[DFT (r2SCAN)] TaNb3C2 (Pmn21), (100) surface, 9.2 Å film: vacuum work function = 3.36 eV
[r2SCAN+SOC] Heusler ScPt2In, (110) slab, 9.2 Å thick: vacuum work function = 4.15 eV
[DFT-LDA] YSc2Ir3 (P4/mmm), (110) slab, 6.8 Å thick: vacuum work function = 4.35 eV
[DFT (PBEsol)] Sc2FePt (P4/mmm), (110) slab, 9.0 Å thick: vacuum work function = 3.61 eV
[r2SCAN+SOC] ScHfZn2 (Fm-3m), (110) surface, 4.6 Å film: vacuum work function = 3.46 eV
[DFT-LDA] Ag2Cu5 (R-3m), (11-20) slab, 5.3 Å thick: vacuum work function = 4.72 eV
[DFT (PBEsol)] Pd2ZnIn2, (100) surface slab, ca. 10 Å thick, in the ordered crystal's own setting, outermost In sites occupied by Sn: vacuum work function = 4.65 eV
[hybrid DFT (HSE06)] Sc2RuGeSi (C2/m), (010) slab, 6.1 Å thick: vacuum work function = 4.02 eV